Calculated properties

- Ta2AgAl3 (No. 194): r2SCAN+SOC electronic density of states near the Fermi level (within about 0.4 eV) 0.239 states/eV per atom
- Co3Al (No. 225), (110) surface plane, 7.9 Å thick: HISS (remark: doubtful: it includes the strain energy of another functional's geometry) surface formation energy 1.68 J/m^2
- strontium aluminum niobate (Sr2AlNbO6) (No. 87), neutral vacant O site (VO) (site 2 of 2), 40-atom supercell: DFT-HSE06 calculated largest gap near E_F 3.262 eV, calculated E_LUMO − E_HOMO 1.191 eV
- Cu2CdSiSe4 (No. 31): DD-RSH-CAM calculated largest gap near E_F 2.060 eV, calculated E_LUMO − E_HOMO 2.060 eV
- ZnIn5Te8 (No. 5), neutral interstitial F atom (F_i), pure-element reservoirs, 28-atom supercell: DFT-HSE06 (remark: doubtful: it includes the strain energy of another functional's geometry) formation enthalpy -3.91 eV
- La2IrPd3Ga4 (P-4m2): r2SCAN+SOC electronic density of states near the Fermi level (within about 0.4 eV) 0.603 states/eV per atom
- ZnReF6 (R-3), Ag substituting for Zn, 1 in 4: DFT-r2SCAN net spin magnetic moment per cell 11 Bohr magnetons, largest single-site spin moment (m_max) 1.782 Bohr magnetons
- Sr2Sc2Bi2S (No. 139), (100) surface plane, 9.7 Å thick: DFT-HSE06 calculated energy gap 0.00 eV
- Ti2V3C4 (No. 12), W atom occupying a vanadium lattice site (W_V) (5-fold site), 1-in-9 replacement: DFT-r2SCAN ΔE_sub 0.98 eV
- Co2Al3Ga (Pn-3m): SCAN (remark: doubtful: it includes the strain energy of another functional's geometry) formation energy referenced to the Fm-3m phases of CoAl2 and CoGa2 -14.09 meV atom⁻¹
- PaCl4, (001) film, about 8 Å thick: HISS magnetic moment per atom 0.20 Bohr magnetons per atom
- ScHf5N5 (No. 2), neutral native N interstitial (N_i), pure-element reservoirs, 33-atom supercell: MACE-MPA-0 (machine-learned potential) formation enthalpy -3.55 eV
- Ag2CdSiS4 (Pmn21), V substituting for Ag, 1 in 8: r2SCAN+D3(BJ)-ATM net spin magnetic moment per cell 3.926 Bohr magnetons, largest single-site spin moment (m_max) 2.744 Bohr magnetons
- Ga4AlP3Sb2 (Cm), neutral P-on-Ga antisite (site 2 of 4), 30-atom cell, from the pure elements: DFT-PBEsol formation enthalpy 1.88 eV
- Cs2AgIrCl6 (No. 225), neutral vacant Cs site (VCs), 30-atom supercell: vdW-DF calculated largest gap near E_F 0.697 eV, calculated E_LUMO − E_HOMO 0.000 eV
- In4Al3P7 (R3m), neutral Al interstitial, 42-atom cell: DFT-r2SCAN largest atomic shift in the host crystal 0.209 Å
- HfZr3Sb2P2 (No. 156), (11-20) surface plane, 9.5 Å thick: AM05 workfunction 3.71 eV
- Cs2Li3I5 (No. 12), (010) surface plane, 4.7 Å thick: DFT-HSE06 IP 6.83 eV
- Cs2BaSn2S4 (C2/m), (010) surface, 4.1 Å film: DFT (LDA) (remark: doubtful: it includes the strain energy of another functional's geometry) surface formation energy 0.27 J/m^2
- A15 niobium-germanium, Ta atom occupying a Ge lattice site (TaGe), 1-in-8 replacement: r2SCAN+SOC electronic density of states near the Fermi level (within about 0.4 eV) 0.911 states/eV per atom
- InAl4BAs6 (No. 156), Ti atom occupying an In lattice site (TiIn), 1-in-4 replacement: DFT-HSE06 calculated E_LUMO − E_HOMO 0.000 eV
- Ta2Ru5Al3 (No. 2), neutral antisite Al on the Ta sublattice (AlTa), pure-element reservoirs, 30-atom supercell: r2SCAN+SOC (remark: doubtful: it includes the strain energy of another functional's geometry) formation enthalpy 0.14 eV
- NbCo2Te3 (P21/m), sheet, 1 layer: rVV10 electronic density of states near the Fermi level (within about 0.2 eV) 0.646 states/eV per atom, largest single-site spin moment (m_max) 1.307 Bohr magnetons
- K2CaSn2S4 (C2/m), (010) surface, 4.0 Å film: r2SCAN+rVV10 EA 3.09 eV